Crystal  Symmetry  Method  Plasma frequency [eV]  v_F,rms [×10⁵ m/s]  ρλ [×10⁻¹⁶ Ω m²]  Minimum plasma energy ħω_p [eV]  Drude plasma energy (maximum over directions) [eV]  Resistivity × MFP along the best axis [×10⁻¹⁶ Ω m²]
Mg4WRh5  P4/mmm  r2SCAN  5.11  5.31  10.5  3.65  5.70  8.41
La6CoTe2  P-62m  r²SCAN+rVV10  1.52  1.90  45.0  1.13  2.09  26.4